Calculated properties

## Pd<sub>7</sub>CuZr<sub>4</sub>Mg<sub>4</sub> [Cm, no. 8]
SevenNet-0 (machine-learned potential) results
lowest optical-branch frequency at the BZ center (negative for an imaginary mode): 52.98 cm^-1

## Al<sub>10</sub>NiCo<sub>3</sub>Ti<sub>2</sub> [Amm2, no. 38]
r²SCAN results
volume per atom: 13.5 A^3/atom

## CuYS<sub>2</sub> [C2/m, no. 12]
SCAN results
m<sub>h</sub>* (harmonic average over directions): 0.785 m_0

## Ag3TlZrS4 [P-43m], -1% biaxial strain in the (001) plane
LAK results
electron effective mass: 0.69 m_0